First-principles data

At the r2SCAN+rVV10 level, wurtzite AlN with 12.5% Li and 12.5% Ta on the cation sublattice (no applied stress, one SQS realization with cell contents Al₃₆Li₆Ta₆N₄₈) (remark: the gap is narrow, which makes responses unsure) shows a mean Born effective charge of N (perpendicular to c) of -2.60 e and a mean Born effective charge of N (along c) of -2.89 e.
At the transition-state theory with Eckart tunneling on CCSD(T)//ωB97X-D3(BJ) level, gas-phase protolytic ligand exchange between TiF₄ and HN(CH₃)₂ forming Ti(N(CH₃)₂)F₃ and HF (remark: the same calculation in ωB97M-V missed its lab check on rates; its basis overbinds saddles with such heavy atoms, so the barrier is probably too low) shows a log10 of the rate constant in cm³ molecule⁻¹ s⁻¹ (100 °C, high-pressure limit) of -21.1, a log10 of the rate constant in cm³ molecule⁻¹ s⁻¹ (200 °C, high-pressure limit) of -19.5, a log10 of the rate constant in cm³ molecule⁻¹ s⁻¹ (300 °C, high-pressure limit) of -18.5 and a log10 of the rate constant in cm³ molecule⁻¹ s⁻¹ (400 °C, high-pressure limit) of -17.7.
According to HSE06, HfO₂:Zr (75 cat%) in the monoclinic P21/c phase (no applied stress, one SQS realization with cell contents Zr₂₄Hf₈O₆₄) (remark: not checked against measurements) has a mean optical permittivity of 4.45.
At the HSE06 level, Si on Ga's site next to a vacancy of Ga in wurtzite GaN [P63mc] (charge -1, spin 1/2, about C1 symmetry, nucleus: Ga with 4 N at 1.92 to 1.95 Å, 1.93 Å from the atom with the most spin) (remark: the isotropic part lacks core polarization) shows an isotropic ⁶⁹Ga hyperfine coupling a of -96.5 MHz and an axial ⁶⁹Ga hyperfine coupling b (A∥ = a + 2b) of 3.33 MHz.
According to r2SCAN + T-matrix and Boltzmann transport, a zinc atom occupying a carbon lattice site in 4H-SiC (4H, C(h) site, charge state +1, 3 unpaired electrons, free-carrier scattering neglected, defect concentration 1×10²⁰ cm⁻³, directionally averaged) (remark: this method missed its lab check on dopants that give free carriers; the defect's scattering is probably a little low; leaves out scattering by the defect's spin or reorientation) has a lattice thermal conductivity at 200 K of 273 W/(m K), a lattice thermal conductivity at 400 K of 127 W/(m K) and a lattice thermal conductivity at 600 K of 88.1 W/(m K).
At the ωB97M-V//ωB97X-D3(BJ) level, the gas-phase dissociation C2H5Br⁺ → CH2BrCH2 + H⁺ (parent molecule: bromoethane) (remark: not checked against measurements) shows a dissociation energy at 0 K of 7.55 eV.
At the a collision-limit estimate on ωB97M-V//PBE0-D3(BJ) level, the gas-phase reaction Mg(acac)2 → Mg(acac) + acac (acac: acetylacetonato) (remark: not checked against measurements) shows a log10 of an upper bound on the high-pressure rate constant in s⁻¹ (200 °C) of -37.6, a log10 of an upper bound on the high-pressure rate constant in s⁻¹ (300 °C) of -27.3 and a log10 of an upper bound on the high-pressure rate constant in s⁻¹ (400 °C) of -20.1.
At the r2SCAN+rVV10 level, the reaction O-H* + Hf(NMe2)4 → O-Hf(NMe2)3* + HNMe2 (first ligand exchange) on hydroxylated monoclinic HfO2(001), with 7.6 bridging OH per nm² (1.06 nm² cell) (remark: crowded by its periodic images) shows a H-N distance at the transition state (a bond that the reaction forms) of 1.50 Å, a Hf-O distance at the transition state (a bond that the reaction forms) of 2.17 Å, a O-H distance at the transition state (a bond that the reaction breaks) of 1.08 Å, a Hf-N distance at the transition state (a bond that the reaction breaks) of 2.16 Å and a lower bound on the transition state's imaginary frequency of 53 cm-1.
According to r2SCAN + spin-orbit coupling, YNi4Si [Cmmm] (r2SCAN structure, axes c < a < b) has a product ρλ of resistivity and mean free path (constant mean free path, along a) of 15.0 ×10⁻¹⁶ Ω m², a product ρλ of resistivity and mean free path (constant mean free path, along b) of 9.58 ×10⁻¹⁶ Ω m², a product ρλ of resistivity and mean free path (constant mean free path, along c) of 10.4 ×10⁻¹⁶ Ω m² and a product ρλ of resistivity and mean free path (constant mean free path, from the conductivity's mean over directions) of 11.2 ×10⁻¹⁶ Ω m².
According to rev-vdW-DF2, Mo(PF₃)₆(g) + Si₂H₆(g) → MoSi₂(s) + 6 PF₃(g) + 3 H₂(g) (remark: this method missed its lab check, putting depositions too far uphill) has an electronic reaction energy of 1.13 eV, a reaction free energy with each gas at 1 bar (200 °C) of -4.21 eV, a reaction free energy with each gas at 1 bar (300 °C) of -5.21 eV and a reaction free energy with each gas at 1 bar (400 °C) of -6.20 eV.
According to r²SCAN, the Al vacancy at the threading edge (a-type) dislocation in AlN [P63mc] (Burgers vector 1/3⟨11-20⟩, line along [0001], glide plane (1-100), core structure: 4 ring, one defect per 10.0 Å of line) has a distance of its best site from the core's centre (charge -1) of 1.9 Å and an excess Voronoi volume of its best site in the clean core (charge -1) of -0.8 %.
At the r2SCAN-D4/SMD//B3LYP-D4 level, the aqueous oxidation of the Si-Si bond of Si(SiH3)2(OH)-SiH3 (a cluster model of silicon) by H2O2 with F⁻ (3 further explicit waters, etchant at 1 mol/L, its parts already together, an alternative to the lowest path found, multistep oxidation) (remark: this method missed its lab check) shows a Gibbs energy barrier at 25 °C (largest rise from the reactants or any minimum reached first) of 54.8 kJ/mol.